Formula  Symmetry  Functional  Result
AgPd2Sr2  Immm  hybrid DFT (HSE06)  DOS within ~0.2 eV of E_F 0.270 states/eV per atom; isotropic shear modulus μ (Hill approximation) 20.30 GPa; Young's modulus E in the Hill approximation 53.92 GPa; Voigt-Reuss-Hill Poisson ratio ν_VRH 0.328; longitudinal wave speed c_L in a polycrystal 3.466 km s⁻¹; aggregate shear-wave velocity V_S 1.754 km s⁻¹
AlPdAu6  I4/mmm  LDA (VWN)  DOS within ~0.2 eV of E_F 0.306 states/eV per atom